| formula | symmetry | system | functional | remark | result |
|---|---|---|---|---|---|
| gas-phase dissociative ionization e⁻ + AlCpCl2 → AlCpCl⁺ + Cl + 2 e⁻ | - | - | r2SCAN-D4//ωB97X-D3(BJ) | not checked against measurements | thermochemical reaction threshold ΔE(0 K) 10.73 eV |
| diamond cubic Si | Fd-3m | Au on Si's site next to Te on Si's site, net spin 2 μB at charge +1 and 1 μB at charge 0 | r2SCAN | the spin is unsure; such values missed their lab check | luminescence band width at 0 K for capture of a hole by the defect with charge 0 0.10 eV |
| amorphous HfO2 with 6.7×10¹⁴ OH/cm² | - | reaction [C4H4N]* + HfCl4 → Cl* + [C4H4N]HfCl3 at a full inhibitor layer of pyrrole (bound by pyrrole + OH* → C4H4N* + H2O; 3.3 per nm²), 1.19 nm² cell | optB88-vdW//r2SCAN+rVV10 | not checked against measurements; from a constrained structure, not a true saddle; one patch of a glass that a learned potential made; the products lie above the transition state | transition-state energy referenced to the reactants at infinite separation -0.48 eV |
| substitutional N on one Al site 1.1 Å below the Al-terminated Al3Ti(110) surface | - | N relaxes off the site | rev-vdW-DF2 | metastable, as a structure with a displaced host atom lies lower | vertical offset of N above the highest atoms of the clean substrate -2.63 angstrom; N off-centering distance 2.09 angstrom; shortest d(N–Al) 1.97 angstrom; shortest d(N–Ti) 1.97 angstrom; Bader effective charge of N -2.12 e; greatest distance moved by a host atom 0.23 angstrom |
| amorphous Ga-Zn oxide (Ga:Zn = 1:1) | - | O atom (bonded to 1 Ga and 3 Zn at 1.89 to 2.08 Å), defect-free, quenched sample 1 | r2SCAN with semicore states | such values missed their lab check; a learned potential made the glass; the sign means little, as η is near 1 | ¹⁷O quadrupolar coupling constant C_Q -3.10 MHz |
| adsorbed Cu monomer at a type-B step (triangular microfacet) on Al(111) | - | - | transition-state theory on RPBE with r2SCAN+rVV10's prefactor | the same calculation in r2SCAN+rVV10 missed its lab check on barriers | per-path rate constant for hopping along the foot of the step at 25 °C 620000 s⁻¹; per-path rate constant for hopping along the foot of the step at 100 °C 1.4e+07 s⁻¹; per-path rate constant for hopping along the foot of the step at 250 °C 4.6e+08 s⁻¹; per-path rate constant for hopping along the foot of the step at 400 °C 3.2e+09 s⁻¹ |
| aqueous [In(C3H4N2)2(H2O)4]³⁺ ion | - | octahedral, singlet, ligand bound by 2 ring N, protonated at ring N ×2; ligand, in any protonation state: imidazole | ωB97M-V/SMD//B3LYP-D4 with 12 explicit outer waters | - | Σq_IAO(outer H2O) 0.73 e |
| bare p(2×2)-reconstructed Si0.5Ge0.5(100) surface with buckled dimers | - | one impact of a neutral 25 eV Ar atom, incident along the normal, aimed at a point 0.1 Å from the highest Si atom, on a line that passes 0.10 Å from Si 0.9 Å below the top and 1.97 Å from Ge 3.1 Å below the top, slab at 0 K, at the moment of the greatest force on the projectile | PBEsol on r2SCAN geometries | not checked against measurements; one trajectory, not a mean | potential energy V (zero for the slab at rest with the projectile far away) 11.96 eV |
| pristine W(110) | - | full inhibitor layer of pentanenitrile (bound by BuCN → C5H8N* + ½ H2), 1.48 nm² cell, 2.7 molecules per nm² | r2SCAN+rVV10 | this method missed its lab check on layers' densities and losses | average reaction energy per molecule -3.30 eV; reaction energy for returning the most weakly bound molecule to the layer -2.73 eV |
| amorphous In-Ga-O with In:Ga = 1:1 | - | Ga atom (bonded to 4 O at 1.83 to 1.91 Å), defect-free, quenched sample 1 | r2SCAN | such values missed their lab check; a learned potential made the glass | quadrupole interaction constant C_Q of the ⁷¹Ga nucleus 35.3 MHz; electric-field-gradient (EFG) asymmetry η 0.35 |
| single Mo adatom atop a coherently strained W monolayer on Mo(110) | - | - | RPBE | not checked against measurements; the added element's arrangement is assumed | lowest hopping diffusion barrier 0.738 eV |
| (3 NH2 + 1 NH3) per 4 top Al atoms on AlN(0001) | - | dicarbonyl(methylcyclopentadienyl)(nitrosyl)molybdenum adsorbed, 1.00 nm² cell | r2SCAN+rVV10 | not checked against measurements; the polar slab has an unscreened field | adsorption energy for molecular (undissociated) adsorption, negative if favourable -0.70 eV |
| the gas-phase reaction AlCl2(NiPr2) → AlCl2 + NiPr2 | - | - | PBE0-D3(BJ) | - | Al-N bond length to the leaving ligand in the reactant 1.758 angstrom; total Wiberg-Mayer bond order to the leaving ligand 0.94; relaxed force constant of the dissociating bond 407 N/m; net Bader charge on the leaving group in the reactant -0.76 e; D_e to unrelaxed fragments 391 kJ mol⁻¹ |
| gas-phase reaction SiH3(NsBu2) → SiH(NsBu2) + H2 | - | - | PBE0-D3(BJ) | - | absolute wavenumber of the transition state's imaginary normal mode 1177 1/cm; shortest Si-H distance in the transition state (breaking bond) 1.531 Å; longest Si-H distance in the transition state (breaking bond) 1.682 Å; r_TS(H-H, forming) 1.128 angstrom |
| clean TiN(100) | - | reaction Ru(EtCp)2 → C14H17Ru* + H* (by C-H scission, on the surface's metal atoms; Ru(EtCp)2 = bis(ethylcyclopentadienyl)ruthenium) at a full inhibitor layer of butanal (bound by butanal → C4H7O* + ½ H2; 5.6 per nm²), less one molecule per cell,, 1.78 nm² cell, gas at 10 Pa | transition-state theory on optB88-vdW//r2SCAN+rVV10 | not checked against measurements; a higher saddle may lie on the way; an unconfirmed saddle; assumes that the H is carried off; with estimated vibrations | log10 of the net rate per site in s⁻¹ at 150 °C, for this reaction in the absence of competing ones -17.1; log10 of the net rate per site in s⁻¹ at 250 °C, for this reaction in the absence of competing ones -14.0; log10 of the net rate per site in s⁻¹ at 350 °C, for this reaction in the absence of competing ones -11.9 |
| OH-terminated disordered RuO2 layer on Ru(0001) at 3.8 OH/nm², modelling native ruthenium oxide | - | reaction SiMe3(NMe2) → C5H14NSi* + H* (by C-H scission; SiMe3(NMe2) = (dimethylamino)trimethylsilane), 1.57 nm² cell | optB88-vdW//r2SCAN+rVV10 | r2SCAN+rVV10 missed its lab check on barriers; includes a change of the surface's moments; includes a rearrangement of the surface; its electronic state is in doubt; one patch of a glass that a learned potential made | surface reaction barrier starting from the adsorbed state 1.18 eV |
| α-cristobalite SiO2(101) with 4.9 Q³ silanols/nm² | - | C atom (in C8H21HfN2O2; bonded to 2 H, N and C; one of 2 alike) of the adsorbed product of the step O-Hf(NEtMe)3* + glycol → O-Hf(NEtMe)2(OCH2CH2OH)* + HNEtMe (earlier: Hf(NEtMe)4 binds at O-H and loses NEtMe as HNEtMe), coverage 0.61 per nm² | r2SCAN+rVV10 | the product may have lower forms | C–H bond length 1.10 angstrom; C–N bond length 1.46 angstrom; carbon–carbon bond length 1.52 angstrom; perpendicular height above the outermost heavy atom of the adsorbate-free substrate 2.1 angstrom |
| cubic Al3Sc | Pm-3m | Mg_Sc center | RPBE + defect scattering theory | not checked against measurements | dρ_0/dc (c → 0) 7.57 μΩ cm per at.% |
| antipolar orthorhombic (Pbca) ZrO2 with Y on 12.5% of the cation sites and Ta on 12.5% of the cation sites | - | stress-free, one quasi-random Zr24Y4Ta4O64 cell | r2SCAN | not checked against measurements | calculated bandgap energy (counting any defect levels) 4.0 eV |
| HfO2/SiO2 on Si0.75Ge0.25(001) pseudomorphically strained to Si | - | Si atom (bonded to 3 Si at 2.36 to 2.38 Å and 1 Ge at 2.43 Å; 5.6 Å from the defect's centre; 1.8 Å into the Si0.75Ge0.25 from the Si0.75Ge0.25/SiO2 interface at the channel's upper face) at interstitial H (charge -1; 1.4 Å into the amorphous SiO2 from the Si0.75Ge0.25/SiO2 interface at the channel's upper face) in a stack | r2SCAN ΔSCF on HSE06 geometries | atoms' shifts narrowly missed their lab check; one small model of the interface; the alloy is an ordered stand-in; the frozen core made Si's shifts 12% too large in test molecules | Si 2p binding energy shift referenced to the average in the interior of defect-free Si0.75Ge0.25 -0.35 eV |
| amorphous phase of In-Ga-Zn-O with 3:1:2 cation stoichiometry | - | Zn atom (bonded to 5 O; 2.65 Å from the defect) at an O vacancy holding two H (charge +2; as one H on metal and a hydroxyl; the missing O was bonded to 2 In and 1 Ga; nearest metals In at 2.1 Å, In at 2.4 Å, Ga at 2.4 Å, Ga at 3.2 Å and Zn at 3.5 Å) | r2SCAN | such values missed their lab check; a learned potential made the glass | ⁶⁷Zn NQCC (C_Q) 25.0 MHz; electric-field-gradient (EFG) asymmetry η 0.46 |
| amorphous phase of In-Ga-Zn-O with 1:2:1 cation stoichiometry | - | Zn atom (neighbours O at 1.93, 1.94, 1.95 and 2.03 Å; nearest metal Ga at 3.10 Å), defect-free, quenched sample 3 | r2SCAN | not checked against measurements; a learned potential made the glass | Zn 1s binding energy shift in the initial-state approximation, relative to the Zn mean in the pristine film -0.42 eV |
| dissociative electron ionisation of an isolated GeHF2 molecule into GeF2⁺, atomic hydrogen and 2 outgoing electrons | - | - | r2SCAN-D4//ωB97X-D3(BJ) | not checked against measurements | thermochemical reaction threshold ΔE(0 K) 12.52 eV |
| LaIr2As2 | P4/nmm | r2SCAN structure | HSE06 + Boltzmann transport with a constant mean free path | not checked against measurements | three-axis-averaged transverse orbital Δρ/ρ(0) at Bℓ = 100 T nm (ℓ the mean free path) 1.9 %; three-axis-averaged transverse orbital Δρ/ρ(0) at Bℓ = 1000 T nm (ℓ the mean free path) 40 %; longitudinal orbital MR ratio [ρ(B) − ρ(0)]/ρ(0) at Bℓ = 100 T nm, three-axis mean 0.49 %; longitudinal orbital MR ratio [ρ(B) − ρ(0)]/ρ(0) at Bℓ = 1000 T nm, three-axis mean 12 % |